Calculated properties

* Nb on W's site beside O on Se's site in free-standing monolayer 2H-WSe2: rev-vdW-DF2 (remark: a carrier spreads over the cell; not checked against measurements) Eb (energy cost of separating the pair) for neutral defects 0.16 eV